NiRuBaAs2 (No. 119), neutral ruthenium vacancy defect, cell size N_atoms = 25 by rev-vdW-DF2 -> D(E) averaged from about 0.4 eV below to about 0.4 eV above EF 0.710 states/eV per atom
rock-salt ZrN (Fm-3m), Hf substituting for Zr, 1 in 16 by DFT (LDA) -> D(E) averaged from about 0.4 eV below to about 0.4 eV above EF 0.309 states/eV per atom
orthorhombic platinum monosilicide, indium dopant on a silicon site, doped with 6.25% indium by optB88-vdW -> D(E) averaged from about 0.4 eV below to about 0.4 eV above EF 0.242 states/eV per atom
tungsten monophosphide (No. 109), sulfur dopant on a phosphorus site, substitution level 1/18 by DFT-PBE -> D(E) averaged from about 0.4 eV below to about 0.4 eV above EF 0.508 states/eV per atom
Ti2CN (No. 59) by AM05 -> D(E) averaged from about 0.4 eV below to about 0.4 eV above EF 0.299 states/eV per atom
CuPtS2 (No. 123) by DFT-r2SCAN (remark: doubtful) -> D(E) averaged from about 0.4 eV below to about 0.4 eV above EF 0.522 states/eV per atom
Pb2TiRuO6 (I4/m), F substituting for O (site 1 of 2), 8.33% F by DFT-r2SCAN (remark: doubtful) -> D(E) averaged from about 0.4 eV below to about 0.4 eV above EF 0.175 states/eV per atom, spin polarisation near the Fermi level -87.63 %, total spin magnetic moment of the cell 3 Bohr magnetons, max. atomic spin moment ms 0.940 Bohr magnetons
Si3C2Ge (No. 25) by DFT-PBEsol -> D(E) averaged from about 0.4 eV below to about 0.4 eV above EF 0.134 states/eV per atom